Compound  Symmetry  Case  Functional  Result
hexagonal diamond Si  P63/mmc  +2% biaxial strain in the (11-20) plane  SCAN  strain energy 11.32 meV atom⁻¹; average in-plane stress (σ_xx + σ_yy)/2 (tensile > 0) 4.429 GPa
rhombohedral Al5As2P3  R3m, rhombohedral  +1.5% biaxial strain in the (0001) plane  PET-MAD-S 1.6+D3(BJ) (machine-learned potential)  strain energy 5.047 meV atom⁻¹; average in-plane stress (σ_xx + σ_yy)/2 (tensile > 0) 2.490 GPa
tetragonal K2TeBr4I2  I4/m, tetragonal  -1.5% biaxial strain in the (001) plane  r²SCAN  strain energy 0.841 meV atom⁻¹; average in-plane stress (σ_xx + σ_yy)/2 (tensile > 0) -0.254 GPa
C15 NbCr2  -  +1.6% uniaxial strain along [001], other dimensions held  PET-OMat-S (machine-learned potential)  strain energy 3.032 meV atom⁻¹; uniaxial stress (+ tensile, − compressive) 4.358 GPa
orthorhombic GeCu2O4  Fddd, orthorhombic  +2% biaxial strain in the (110) plane  CHGNet 0.3.0 (machine-learned potential)  strain energy 1.680 meV atom⁻¹; average in-plane stress (σ_xx + σ_yy)/2 (tensile > 0) 1.179 GPa
tetragonal rubidium potassium rhenium oxide RbK2ReO4  I-4, tetragonal  +0.8% biaxial strain in the (001) plane  SevenNet-0 (machine-learned potential)  strain energy 0.396 meV atom⁻¹; average in-plane stress (σ_xx + σ_yy)/2 (tensile > 0) 0.379 GPa
CuBiS2  Pnma  -1.6% uniaxial strain along [001]  PBEsol  strain energy 0.982 meV atom⁻¹; uniaxial stress (+ tensile, − compressive) -0.922 GPa
rhombohedral Ti3Mo2Si2C7  R3m, rhombohedral  -2.25% biaxial strain in the (0001) plane, other dimensions held  HSE12  strain energy 19.69 meV atom⁻¹; average in-plane stress (σ_xx + σ_yy)/2 (tensile > 0) -12.34 GPa
L12 MnNi3  Pm-3m  +2% uniaxial strain along [001]  MEAM (force field)  strain energy 1.844 meV atom⁻¹; uniaxial stress (+ tensile, − compressive) 2.658 GPa
orthorhombic CdZn7Se2Te6  Pmm2, orthorhombic  +0.8% biaxial strain in the (010) plane  PBEsol  strain energy 1.030 meV atom⁻¹; average in-plane stress (σ_xx + σ_yy)/2 (tensile > 0) 0.755 GPa
monoclinic MgPb5SSe5  P2/m, monoclinic  +4.5% biaxial strain in the (001) plane  PBEsol  strain energy 23.05 meV atom⁻¹; average in-plane stress (σ_xx + σ_yy)/2 (tensile > 0) 2.944 GPa
orthorhombic B3N2P  Imm2, orthorhombic  +3.6% biaxial strain in the (100) plane, other dimensions held  SOGGA11  strain energy 43.48 meV atom⁻¹; average in-plane stress (σ_xx + σ_yy)/2 (tensile > 0) 24.16 GPa